Simulation summary

polar orthorhombic (Pca21) HfO₂ with Sc on 9.38% of the cation sites and P on 9.38% of the cation sites, no applied stress, random alloy modelled by one Hf₂₆Sc₃P₃O₆₄ SQS, single-domain, axis convention: 1 the longest axis, 3 parallel to P on the fluorite-referenced branch / r²SCAN (remark: not checked against measurements) / piezoelectric constant d31 -6.6 pm/V / piezoelectric constant d32 -2.2 pm/V / piezoelectric constant d15 -4.1 pm/V / piezoelectric constant d24 8.8 pm/V
the gas-phase dissociative electron attachment e⁻ + TaEtCl → TaEt⁻ + Cl / CCSD(T)//ωB97X-D3(BJ) (remark: not checked against measurements; a ground state's spin is unsure; spin-contaminated) / thermochemical threshold energy at 0 K 4.53 eV
non-crystalline Al₂O₃ with 7.2 surface OH groups per square nanometer, reaction O-[C4H12NSi]* + HfCl4 → O-HfCl3* + [C4H12NSi]Cl at a full inhibitor layer of bis(dimethylamino)dimethylsilane (bound by SiMe2(NMe2)2 + H* → SiC4H12N* + C2H7N; 1.8 per nm²), 1.11 nm² supercell, gas pressure 10 Pa / transition-state theory on rev-vdW-DF2//r2SCAN+rVV10 (remark: not checked against measurements; an unconfirmed saddle; one patch of a glass that a learned potential made; the slab has a lower form; with estimated vibrations) / log10 of the rate constant of the reaction from the adsorbed state in s⁻¹ (250 °C) -5.4
O substituting for N at the 180° domain wall on (213̄0) in wurtzite AlN, wall: IDB*, kink spacing: 2½ cells, step: motion of these kinks, biaxial strain normal to polar axis: -2%, defect charge: +1, wall area per defect: 81 Å² / r2SCAN+rVV10 (remark: not checked against measurements; uncorrected for its images' field, which can attract the wall) / binding energy to the wall (positive if they attract) 0.162 eV / size of its energy difference between the two domains 0.000 eV
gas-phase reaction InH2(OiPr) → InH + iPrOH / PBE0-D3(BJ) (remark: not checked against measurements) / activation enthalpy at 298 K (one step) 170.0 kJ/mol / activation entropy at 298 K and 1 bar (one step) 3 J/(mol K)
Zn(C₂H₅)₂F* → Zn(C₂H₅)F* + C₂H₅* on Ru(0001) / r2SCAN+rVV10//rev-vdW-DF2 (remark: this method puts whole depositions too far uphill) / reaction energy (each species adsorbed separately) -0.31 eV
exchange reaction CuCl(g) + SiH(CH₃)₃(g) → CuH(g) + SiCl(CH₃)₃(g) / ωB97M-V//ωB97X-D3(BJ) (remark: not checked against measurements) / reaction enthalpy at 298 K 4.4 kJ/mol / Gibbs energy of reaction at 100 °C and 1 bar 8.2 kJ/mol / Gibbs energy of reaction at 200 °C and 1 bar 9.1 kJ/mol / Gibbs energy of reaction at 300 °C and 1 bar 9.8 kJ/mol / Gibbs energy of reaction at 400 °C and 1 bar 10.5 kJ/mol
polar orthorhombic (Pca21) ZrO₂ with Ba on 3.12% of the cation sites and Ta on 6.25% of the cation sites, stress-free, Zr₂₉Ta₂BaO₆₄ SQS supercell, one configuration / LDA (remark: not checked against measurements) / Hill bulk modulus 210 GPa / Hill shear modulus 103 GPa
anatase TiO₂ with 1 Ti replaced by Zn plus 1 Zn interstitial per 8 f.u., lowest in energy of the arrangements tried, cell shape and volume relaxed, space group P1, parent anatase cell axes with a ≤ b / GGA-PBEsol (remark: not checked against measurements) / lattice constant a 3.806 Å / lattice constant b 3.899 Å / lattice constant c 9.467 Å / volume per formula unit 35.12 Å³ / largest deviation of a cell angle from 90° 0.2 degrees
rutile-phase TiO₂ containing 2 Y in place of Ti and 1 vacant O site per 8 formula units, lowest-energy config. found, (110) film, ε_biaxial = -2%, SG Cm, ideal rutile axes a ≤ b / GGA-PBEsol (remark: not checked against measurements; for one orientation of the dopants; the cell is polar, so this may be a frozen ferroelectric's response; its symmetry isn't settled; undoped rutile TiO2 comes out much too soft; includes local shifts around the defects) / ionic polarization from formal charges 7.5 μC/cm²
the gas-phase dissociative ionization e⁻ + BH2(NMe2) → BH2 + NMe2⁺ + 2 e⁻ / PBE0-D3(BJ)//ωB97X-D3(BJ) (remark: not checked against measurements; a ground state's spin is unsure; the ion is taken intact, though it has a lower isomer) / thermochemical threshold energy at 0 K 14.20 eV
hydrogen adatom on molybdenum (110) / transition-state theory on PBEsol with r2SCAN+rVV10's prefactor (remark: the same calculation in r2SCAN+rVV10 missed its lab check on barriers) / rate per path of hopping in the second easiest direction (25 °C) 1.7e+10 s⁻¹ / rate per path of hopping in the second easiest direction (100 °C) 6.7e+10 s⁻¹ / rate per path of hopping in the second easiest direction (250 °C) 3.2e+11 s⁻¹ / rate per path of hopping in the second easiest direction (400 °C) 7.8e+11 s⁻¹